compound; space group; functional; result; observed
CrNbO4; C2/m; r2SCAN+U; "density 4.62 g/cm³; formation energy ΔEcp relative to the most competing phases -19 meV per atom"; -
monoclinic GaK3Te3; P21/c, No. 14; r²SCAN; "density 3.45 g/cm³; formation energy ΔEcp relative to the most competing phases -17 meV per atom; crystal binding energy relative to isolated atoms 2.80 eV/atom"; -
orthorhombic Ca2GaSn; Amm2, No. 38; r²SCAN; "density 3.95 g/cm³; formation energy ΔEcp relative to the most competing phases 20 meV per atom; crystal binding energy relative to isolated atoms 3.24 eV/atom; D(EF) 0.37 per eV per atom"; -
hexagonal Rb3S2Se; P-62m, No. 189; r2SCAN+rVV10; "density 3.13 g/cm³; formation energy ΔEcp relative to the most competing phases 11 meV per atom; crystal binding energy relative to isolated atoms 2.99 eV/atom"; -
zinc-blende aluminum phosphide; -; vdW-DF3-opt2; "density 2.33 g/cm³; formation energy ΔEcp relative to the most competing phases -487 meV per atom"; density = 2.4 g/cm³ (cubic, 300 K)
tetragonal As4Be2GeSn; I-4, No. 82; r²SCAN; "density 5.03 g/cm³; formation energy ΔEcp relative to the most competing phases 11 meV per atom; crystal binding energy relative to isolated atoms 3.51 eV/atom"; -
trigonal BeC2Nb4; P-3m1, No. 164; r²SCAN; "density 7.23 g/cm³; formation energy ΔEcp relative to the most competing phases 173 meV per atom; crystal binding energy relative to isolated atoms 6.75 eV/atom; D(EF) 0.34 per eV per atom"; -
tetragonal Pt4Rh5; I4/mmm, No. 139; r²SCAN; "density 16.58 g/cm³; formation energy ΔEcp relative to the most competing phases 5 meV per atom; crystal binding energy relative to isolated atoms 5.57 eV/atom; D(EF) 1.60 per eV per atom"; -
orthorhombic AlInO3; Pnma, No. 62; r²SCAN; "density 6.44 g/cm³; formation energy ΔEcp relative to the most competing phases 47 meV per atom; crystal binding energy relative to isolated atoms 5.44 eV/atom"; -
Pd5Se2; C2/c; r²SCAN; "density 9.97 g/cm³; formation energy ΔEcp relative to the most competing phases 38 meV per atom; crystal binding energy relative to isolated atoms 3.85 eV/atom; D(EF) 0.52 per eV per atom"; -
Ga3AlN4; Pm; r²SCAN; "density 5.45 g/cm³; formation energy ΔEcp relative to the most competing phases 4 meV per atom; crystal binding energy relative to isolated atoms 4.80 eV/atom"; -
Sc4ZnGa3; Amm2; r²SCAN; "density 4.86 g/cm³; formation energy ΔEcp relative to the most competing phases 43 meV per atom; crystal binding energy relative to isolated atoms 3.85 eV/atom; D(EF) 0.67 per eV per atom"; -